Compound; System; Method; Remark; Result
isolated neutral Ar–Cd atom pair; lowest state found, classical two-body scattering using the repulsive portion of V(R), COM collision energy; scalar-relativistic MP2; "not checked against measurements; the basis may hold a barely bound electron too tightly"; momentum-transfer cross section (at 3000 eV) 0.658 Å²
an isolated pair of neutral N and Ar atoms; lowest electronic state found, classical scattering by the repulsive part of the potential, by centre-of-mass energy; scalar-relativistic PBE0; not checked against measurements; "momentum-transfer cross section (at 100 eV) 2.05 Å²; momentum-transfer cross section (at 300 eV) 1.17 Å²; momentum-transfer cross section (at 1000 eV) 0.483 Å²; momentum-transfer cross section (at 3000 eV) 0.189 Å²"
isolated neutral I–Re atom pair; lowest state found, classical two-body scattering using the repulsive portion of V(R), COM collision energy; scalar-relativistic ωB97M-V; not checked against measurements; "momentum-transfer cross section (at 100 eV) 5.87 Å²; momentum-transfer cross section (at 300 eV) 3.80 Å²; momentum-transfer cross section (at 1000 eV) 2.16 Å²; momentum-transfer cross section (at 3000 eV) 1.22 Å²"
an isolated pair of neutral Ti and Sr atoms; lowest electronic state found, classical scattering by the repulsive part of the potential, by centre-of-mass energy; scalar-relativistic r2SCAN; not checked against measurements; "momentum-transfer cross section (at 100 eV) 4.13 Å²; momentum-transfer cross section (at 300 eV) 2.50 Å²; momentum-transfer cross section (at 1000 eV) 1.29 Å²; momentum-transfer cross section (at 3000 eV) 0.627 Å²"
isolated neutral Sr–La atom pair; lowest state found, classical two-body scattering using the repulsive portion of V(R), COM collision energy; scalar-relativistic LDA; not checked against measurements; "momentum-transfer cross section (at 100 eV) 5.74 Å²; momentum-transfer cross section (at 300 eV) 3.53 Å²; momentum-transfer cross section (at 1000 eV) 1.89 Å²; momentum-transfer cross section (at 3000 eV) 1.01 Å²"
isolated neutral N–Kr atom pair; lowest state found, classical two-body scattering using the repulsive portion of V(R), COM collision energy; scalar-relativistic LDA; not checked against measurements; "momentum-transfer cross section (at 100 eV) 2.56 Å²; momentum-transfer cross section (at 300 eV) 1.50 Å²; momentum-transfer cross section (at 1000 eV) 0.685 Å²; momentum-transfer cross section (at 3000 eV) 0.299 Å²"
isolated neutral Ge–Tc atom pair; lowest state found, classical two-body scattering using the repulsive portion of V(R), COM collision energy; scalar-relativistic CCSD(T); "not checked against measurements; less sure, as one determinant describes the pair poorly"; "momentum-transfer cross section (at 100 eV) 4.35 Å²; momentum-transfer cross section (at 300 eV) 2.72 Å²; momentum-transfer cross section (at 1000 eV) 1.47 Å²"
isolated neutral N–Br atom pair; lowest state found, classical two-body scattering using the repulsive portion of V(R), COM collision energy; scalar-relativistic MP2; not checked against measurements; "momentum-transfer cross section (at 100 eV) 2.52 Å²; momentum-transfer cross section (at 300 eV) 1.47 Å²"
isolated neutral Ca–Pt atom pair; lowest state found, classical two-body scattering using the repulsive portion of V(R), COM collision energy; scalar-relativistic CCSD(T); not checked against measurements; momentum-transfer cross section (at 100 eV) 4.22 Å²
isolated neutral Na–Cs atom pair; lowest state found, classical two-body scattering using the repulsive portion of V(R), COM collision energy; scalar-relativistic Hartree-Fock; not checked against measurements; "momentum-transfer cross section (at 100 eV) 4.04 Å²; momentum-transfer cross section (at 300 eV) 2.29 Å²; momentum-transfer cross section (at 1000 eV) 1.15 Å²"
isolated neutral N–Sc atom pair; lowest state found, classical two-body scattering using the repulsive portion of V(R), COM collision energy; scalar-relativistic MP2; "not checked against measurements; less sure, as one determinant describes the pair poorly"; momentum-transfer cross section (at 100 eV) 1.97 Å²
isolated neutral B–Zn atom pair; lowest state found, classical two-body scattering using the repulsive portion of V(R), COM collision energy; scalar-relativistic MP2; not checked against measurements; "momentum-transfer cross section (at 100 eV) 1.91 Å²; momentum-transfer cross section (at 300 eV) 1.05 Å²; momentum-transfer cross section (at 1000 eV) 0.472 Å²; momentum-transfer cross section (at 3000 eV) 0.189 Å²"
an isolated pair of neutral V and Ge atoms; lowest electronic state found, classical scattering by the repulsive part of the potential, by centre-of-mass energy; scalar-relativistic MP2; "not checked against measurements; less sure, as one determinant describes the pair poorly"; "momentum-transfer cross section (at 100 eV) 3.65 Å²; momentum-transfer cross section (at 300 eV) 2.22 Å²; momentum-transfer cross section (at 1000 eV) 1.12 Å²; momentum-transfer cross section (at 3000 eV) 0.574 Å²"
an isolated pair of neutral V and I atoms; lowest electronic state found, classical scattering by the repulsive part of the potential, by centre-of-mass energy; scalar-relativistic ωB97M-V; not checked against measurements; "momentum-transfer cross section (at 100 eV) 4.77 Å²; momentum-transfer cross section (at 300 eV) 2.91 Å²; momentum-transfer cross section (at 1000 eV) 1.49 Å²; momentum-transfer cross section (at 3000 eV) 0.768 Å²"
isolated neutral Ga–Rb atom pair; lowest state found, classical two-body scattering using the repulsive portion of V(R), COM collision energy; scalar-relativistic ωB97M-V; not checked against measurements; "momentum-transfer cross section (at 100 eV) 4.27 Å²; momentum-transfer cross section (at 300 eV) 2.55 Å²; momentum-transfer cross section (at 1000 eV) 1.40 Å²; momentum-transfer cross section (at 3000 eV) 0.734 Å²"
isolated neutral Fe–Xe atom pair; lowest state found, classical two-body scattering using the repulsive portion of V(R), COM collision energy; scalar-relativistic ωB97M-V; not checked against measurements; "momentum-transfer cross section (at 100 eV) 4.53 Å²; momentum-transfer cross section (at 300 eV) 2.81 Å²; momentum-transfer cross section (at 1000 eV) 1.52 Å²; momentum-transfer cross section (at 3000 eV) 0.799 Å²"
isolated neutral S–Ge atom pair; lowest state found, classical two-body scattering using the repulsive portion of V(R), COM collision energy; scalar-relativistic PBE0; not checked against measurements; "momentum-transfer cross section (at 100 eV) 3.36 Å²; momentum-transfer cross section (at 300 eV) 1.95 Å²; momentum-transfer cross section (at 1000 eV) 1.00 Å²; momentum-transfer cross section (at 3000 eV) 0.475 Å²"
isolated neutral He–Ti atom pair; lowest state found, classical two-body scattering using the repulsive portion of V(R), COM collision energy; scalar-relativistic LDA; not checked against measurements; "momentum-transfer cross section (at 100 eV) 1.22 Å²; momentum-transfer cross section (at 300 eV) 0.572 Å²; momentum-transfer cross section (at 1000 eV) 0.214 Å²; momentum-transfer cross section (at 3000 eV) 0.0673 Å²"
an isolated pair of neutral C and I atoms; lowest electronic state found, classical scattering by the repulsive part of the potential, by centre-of-mass energy; scalar-relativistic ωB97M-V; not checked against measurements; "momentum-transfer cross section (at 100 eV) 3.09 Å²; momentum-transfer cross section (at 300 eV) 1.72 Å²; momentum-transfer cross section (at 1000 eV) 0.804 Å²; momentum-transfer cross section (at 3000 eV) 0.345 Å²"
isolated neutral Sb–Cs atom pair; lowest state found, classical two-body scattering using the repulsive portion of V(R), COM collision energy; scalar-relativistic MP2; not checked against measurements; "momentum-transfer cross section (at 100 eV) 6.29 Å²; momentum-transfer cross section (at 300 eV) 3.91 Å²; momentum-transfer cross section (at 1000 eV) 2.17 Å²; momentum-transfer cross section (at 3000 eV) 1.15 Å²"
isolated neutral Ge–Au atom pair; lowest state found, classical two-body scattering using the repulsive portion of V(R), COM collision energy; scalar-relativistic r2SCAN; not checked against measurements; "momentum-transfer cross section (at 100 eV) 4.73 Å²; momentum-transfer cross section (at 300 eV) 3.12 Å²; momentum-transfer cross section (at 1000 eV) 1.76 Å²; momentum-transfer cross section (at 3000 eV) 0.978 Å²"
isolated neutral K–Lu atom pair; lowest state found, classical two-body scattering using the repulsive portion of V(R), COM collision energy; scalar-relativistic LDA; not checked against measurements; "momentum-transfer cross section (at 100 eV) 4.25 Å²; momentum-transfer cross section (at 300 eV) 2.57 Å²; momentum-transfer cross section (at 1000 eV) 1.38 Å²; momentum-transfer cross section (at 3000 eV) 0.721 Å²"
isolated neutral B–Nb atom pair; lowest state found, classical two-body scattering using the repulsive portion of V(R), COM collision energy; scalar-relativistic MP2; not checked against measurements; "momentum-transfer cross section (at 100 eV) 2.36 Å²; momentum-transfer cross section (at 300 eV) 1.34 Å²; momentum-transfer cross section (at 1000 eV) 0.605 Å²; momentum-transfer cross section (at 3000 eV) 0.256 Å²"
isolated neutral V–Zr atom pair; lowest state found, classical two-body scattering using the repulsive portion of V(R), COM collision energy; scalar-relativistic PBE0; not checked against measurements; "momentum-transfer cross section (at 100 eV) 3.72 Å²; momentum-transfer cross section (at 300 eV) 2.39 Å²; momentum-transfer cross section (at 1000 eV) 1.32 Å²; momentum-transfer cross section (at 3000 eV) 0.659 Å²"
an isolated pair of neutral N and Au atoms; lowest electronic state found, classical scattering by the repulsive part of the potential, by centre-of-mass energy; scalar-relativistic MP2; not checked against measurements; "momentum-transfer cross section (at 100 eV) 2.83 Å²; momentum-transfer cross section (at 300 eV) 1.74 Å²; momentum-transfer cross section (at 1000 eV) 0.911 Å²; momentum-transfer cross section (at 3000 eV) 0.434 Å²"
isolated neutral Ge–Pd atom pair; lowest state found, classical two-body scattering using the repulsive portion of V(R), COM collision energy; scalar-relativistic LDA; not checked against measurements; "momentum-transfer cross section (at 100 eV) 4.31 Å²; momentum-transfer cross section (at 300 eV) 2.81 Å²; momentum-transfer cross section (at 1000 eV) 1.53 Å²; momentum-transfer cross section (at 3000 eV) 0.816 Å²"
an isolated pair of neutral Si and Nb atoms; lowest electronic state found, classical scattering by the repulsive part of the potential, by centre-of-mass energy; scalar-relativistic LDA; not checked against measurements; "momentum-transfer cross section (at 100 eV) 3.73 Å²; momentum-transfer cross section (at 300 eV) 2.24 Å²; momentum-transfer cross section (at 1000 eV) 1.08 Å²; momentum-transfer cross section (at 3000 eV) 0.517 Å²"
isolated neutral H–Hf atom pair; lowest state found, classical two-body scattering using the repulsive portion of V(R), COM collision energy; scalar-relativistic PBE0; not checked against measurements; "momentum-transfer cross section (at 100 eV) 1.17 Å²; momentum-transfer cross section (at 300 eV) 0.569 Å²; momentum-transfer cross section (at 1000 eV) 0.222 Å²; momentum-transfer cross section (at 3000 eV) 0.0821 Å²"
isolated neutral Y–Ir atom pair; lowest state found, classical two-body scattering using the repulsive portion of V(R), COM collision energy; scalar-relativistic MP2; "not checked against measurements; far from CCSD(T), as second order isn't enough"; "momentum-transfer cross section (at 100 eV) 4.80 Å²; momentum-transfer cross section (at 300 eV) 3.27 Å²"
an isolated pair of neutral N and Ne atoms; lowest electronic state found, classical scattering by the repulsive part of the potential, by centre-of-mass energy; scalar-relativistic Hartree-Fock; not checked against measurements; "momentum-transfer cross section (at 100 eV) 1.45 Å²; momentum-transfer cross section (at 300 eV) 0.769 Å²; momentum-transfer cross section (at 1000 eV) 0.323 Å²; momentum-transfer cross section (at 3000 eV) 0.111 Å²"
an isolated pair of neutral Mg and Kr atoms; lowest electronic state found, classical scattering by the repulsive part of the potential, by centre-of-mass energy; scalar-relativistic ωB97M-V; not checked against measurements; "momentum-transfer cross section (at 100 eV) 3.61 Å²; momentum-transfer cross section (at 300 eV) 1.96 Å²; momentum-transfer cross section (at 1000 eV) 0.957 Å²; momentum-transfer cross section (at 3000 eV) 0.433 Å²"
isolated neutral Al–Os atom pair; lowest state found, classical two-body scattering using the repulsive portion of V(R), COM collision energy; scalar-relativistic ωB97M-V; not checked against measurements; "momentum-transfer cross section (at 100 eV) 3.85 Å²; momentum-transfer cross section (at 300 eV) 2.37 Å²; momentum-transfer cross section (at 1000 eV) 1.23 Å²; momentum-transfer cross section (at 3000 eV) 0.622 Å²"